Crystal & Space group & System & Functional & Remark & Result \\
\hline
Hf3TaSiC & Aem2 & - & HSE06 hybrid DFT & - & density of states within about 0.4 eV of the Fermi level 0.316 states/eV per atom \\
TeAsCl & P63mc & - & mBEEF & - & theoretical smallest direct gap 1.342 eV \\
Na2AgSbBr6 & R3 & neutral Ag vacancy, 40-atom cell, from the pure elements & SevenNet-l3i5 (machine-learned potential) & - & formation energy 0.20 eV \\
CaMg5As4 & P-3m1 & (11-20)-oriented surface, d_slab = 8.6 Å & HSE06 hybrid DFT & - & ionization energy 4.69 eV \\
CsReF8 & P4/nmm & K substituting for Cs, 1 in 4 & HSE06 hybrid DFT & - & theoretical widest gap near the Fermi level 3.813 eV; theoretical gap between filled and empty levels 3.813 eV \\
In6GaBi2 & C2/m & (100)-oriented surface, d_slab = 9.2 Å & r2SCAN meta-GGA & - & surface energy 0.27 J/m² \\
ordered Cs1.5K0.5S & P-4m2 & Se_S, substituted fraction x = 1/8 & r2SCAN+D4 & - & substitution energy 0.01 eV \\
MoRuRhCo & Pmm2 & - & DFT (PBEsol) & - & density of states within about 0.4 eV of the Fermi level 0.883 states/eV per atom; energy of mixing from MoRu2Co and MoRh2Co in the Pmm2 structure -10.31 meV/atom \\
FeAl3 (iron trialuminide) & P42/mnm & (001)-oriented surface, d_slab = 12.6 Å & HLE17 & - & electron affinity 4.47 eV \\
MgPtAl & Pnma & V_Pt^{0}, 24-atom supercell, referenced to the pure elements & DFT-LDA & doubtful: it includes the strain energy of another functional's geometry & formation energy 3.04 eV \\
CsFeGaF6 & P312 & - & PBEsol+DMFT & - & largest lasting moment of a d shell in the paramagnet 3.926 μB; largest instantaneous moment of a d shell 3.935 μB \\
CsPd2F5 & C2/c & neutral H interstitial, 32-atom cell & DFT (PBEsol) & - & density of states within about 0.4 eV of the Fermi level 0.358 states/eV per atom \\
BaNi2Cu3 & Cmcm & - & BEEF-vdW & - & density of states within about 0.4 eV of the Fermi level 0.735 states/eV per atom \\
SrPd2Bi & R-3m & P substituting for Bi, 1 in 8 & rev-vdW-DF2 & doubtful & density of states within about 0.4 eV of the Fermi level 0.477 states/eV per atom \\
Ta3TeI7 & P63mc & sheet, 1 layer & HSE06+D3(BJ) & doubtful & electron effective mass 1.34 electron masses \\
ordered MgGeP0.5Sb0.5As & C2 & - & HSE06 hybrid DFT & - & formation energy -0.29 eV per atom \\